r2SCAN meta-GGA run on Ir3Pt (I4/mmm), (100) surface, 5.8 Å film finished: work function = 5.55 eV
optB86b-vdW run on SrPdSn₃ (I4mm), neutral vacant Sn site (9-fold site), 25-atom cell finished: N(E) within ~0.4 eV of EF = 0.381 states/eV per atom